DFT results

r²SCAN predicts that an O atom (bonded to 2 In and 1 Zn at 1.92 to 2.14 Å) in amorphous In-Zn oxide (In:Zn = 1:5) (defect-free, quenched sample 6) (remark: such values missed their lab check; a learned potential made the glass; the sign means little, as η is near 1) has a ¹⁷O C_Q of 3.42 MHz and a η (EFG) of 0.94.